Computed values

We ran transition-state theory on optB88-vdW//r²SCAN+rVV10 on tris(acetylacetonato)iridium adsorbed on a full inhibitor layer of (dimethylamino)trimethylsilane (bound by SiMe3(NMe2) + H* → SiC3H9* + C2H7N; 2.8 per nm²) on amorphous SiO2 with 4.1 OH/nm² (A = 1.45 nm², P = 10 Pa) (remark: not checked against measurements; crowded by its periodic images; one patch of a glass that a learned potential made; the slab has a lower form; with estimated vibrations) and found that its log₁₀ of the equilibrium fractional surface coverage of the undissociated molecule at 250 °C, reactions excluded is -4.0.